Calculated properties

Q: What does LAK on r2SCAN geometries give for an In atom (bonded to 6 O; 2.54 Å from the defect) at interstitial H (charge +1; as a hydroxyl; nearest metals Zn at 2.2 Å, In at 2.5 Å, In at 2.6 Å, Ga at 2.6 Å and In at 2.7 Å) in amorphous InGaZnO4 (remark: such values missed their lab check, which had only other elements; a learned potential made the glass)?
A: The C_Q (e²qQ/h) of ¹¹⁵In is -97 MHz.